DFT results

Al2BaSi2 (I4/mmm, tetragonal), (1 0 5) face / DFT-r2SCAN / work function Φ 3.3 eV
NbZr4Te4 (I4/m, tetragonal), (2 1 0) face / DFT-r2SCAN / work function Φ 3.5 eV
AgMg4Sr (Cmcm, orthorhombic), (1 5 0) face / DFT-r2SCAN / work function Φ 3.2 eV
K2Si (R-3m, rhombohedral), (01-12) face / r2SCAN+rVV10 / work function Φ 2.1 eV